DFT results

Ti2WHfSi4 (Pm), +2% biaxial strain in the (010) plane / GGA-PBE / volume per atom 16 Å^3/atom
Ni2GeSi (Pmc21), -1.5% biaxial strain in the (100) plane / GGA-PBE / volume per atom 13 Å^3/atom
NiFe7 (P-6m2) / LAK / near-Fermi-level density of states (DOS, window half-width ≈ 0.2 eV) 0.880 states/eV per atom / spin polarization near EF -75.19 % / largest on-site spin moment 2.685 μ_B
Sn2CuAg5 (Pmm2) / MACE-MPA-0 (machine-learned potential) / bulk modulus 68 GPa
Si2SnGe (P-4m2) / MACE-MPA-0 (machine-learned potential) / elastic stiffness constant C44 36.50 GPa / ν (Hill average) 0.313 / Vickers hardness predicted by an empirical model 4.523 GPa / aggregate compressional wave velocity VP 5.128 km s⁻¹ / polycrystalline shear wave velocity 2.675 km s⁻¹ / ΘD (elastic) 306.6 K
Sc2In3AlN6 (Fmmm), +2.25% shear strain between [010] and [001] / GGA-PBE (remark: doubtful: the k-points may have missed a band edge, or a crossing of bands) / calculated band-gap energy 0.7 eV
Re3Sb2S3 (P-62m) / GGA-PBEsol / density ρ 10.51 g/cm^3 / mean nearest-neighbor separation 2.488 Å / cell length a 7.104 Å / unit cell dimension c 3.246 Å / mean distance between the antimony site and the 14 closest atoms 2.950 Å
W6HgSiSe6 (P-6) / GFN1-xTB (tight binding) / lowest Γ-point phonon frequency excluding acoustic modes (imaginary reported as negative) -237.1 1/cm
GeCrTe3, 2D sheet, +2.4% biaxial strain in its plane / LDA / ionization potential (IP) 5.5 eV
TaHfCN (P3m1) / GGA-PBE / heat of formation -0.7 eV/atom
BaSrHf2O6 (Imm2), at 20 GPa / r²SCAN (remark: doubtful: two programs disagree under PBEsol) / shortest bond length from Ba to its first coordination sphere 2.556 Å
KCsBr2 (P-3m1) / PET-OMat-S (machine-learned potential) / G_VRH 5.75 GPa / E_Hill 14.80 GPa / elastic stiffness constant C11 17.13 GPa / elastic stiffness constant C12 8.66 GPa / elastic stiffness constant C13 7.36 GPa / elastic stiffness constant C33 24.31 GPa